DFT results

[r2SCAN on r2SCAN+rVV10 geometries] hydroxylated monoclinic HfO2(-111) surface (2.3 terminal OH/nm², 2.3 bridging OH/nm²), I atom (bonded to C, and to Hf of the surface) of intact adsorbed EtI, θ = 0.76 nm⁻²: ground-state Bader charge of I = -0.02 e, I Bader charge (core-hole state, incl. hole charge) = 0.44 e, ΔN_Bader of the adsorbate (core-hole state minus ground state, overestimates charge transfer) = 0.16
[r2SCAN on r2SCAN+rVV10 geometries] bare Si(100), with buckled dimers (p(2×2)), I atom (bonded to Si) of intact adsorbed SiH2I2, coverage 0.85 per nm² (remark: at best metastable, as a reacted form is lower): ground-state Bader charge of I = -0.54 e, I Bader charge (core-hole state, incl. hole charge) = 0.10 e, ΔN_Bader of the adsorbate (core-hole state minus ground state, overestimates charge transfer) = 0.33
[r2SCAN on r2SCAN+rVV10 geometries] (2×2)-O/Ru(0001) (0.25 ML, hcp hollow), I atom (bonded to Hf, and to Ru of the surface) of intact adsorbed HfI4, θ = 0.99 nm⁻² (remark: partly dissociated, with a bond stretched by over 18%; a bond of the surface opens): ground-state Bader charge of I = -0.37 e, I Bader charge (core-hole state, incl. hole charge) = 0.04 e, ΔN_Bader of the adsorbate (core-hole state minus ground state, overestimates charge transfer) = 0.71